Simulation summary

Pt1 S3 Se1 Sn1 (Cm), two-dimensional (2D) nanosheet, 2 layers by rVV10 (remark: doubtful) => E_vac − E_VBM 6.33 eV